Computed values

rev-vdW-DF2 run on K₄Mg₄Sb₃P [I4mm, tetragonal] (remark: doubtful: it includes the strain energy of another functional's geometry) finished: enthalpy of mixing ΔH_mix from the P4/nmm end members KMgSb and KMgP = 16.49 meV per atom